Calculated properties

With transition-state theory on optB88-vdW//r²SCAN+rVV10, we obtain for tetrakis(dimethylamido)zirconium adsorbed on a full inhibitor layer of bis(dimethylamino)dimethylsilane (bound by SiMe2(NMe2)2 + H* → SiC4H12N* + C2H7N; 2.1 per nm²), less one molecule per cell, on amorphous SiO2 with 4.1 OH per nm² (1.45 nm² cell, gas at 10 Pa) (remark: not checked against measurements; one patch of a glass that a learned potential made; the reference layer relaxed to a lower form; the slab has a lower form; with estimated vibrations) a log10 of the equilibrium fractional coverage of the molecular (non-dissociated) precursor state at 250 °C, ignoring its reactions of -4.9.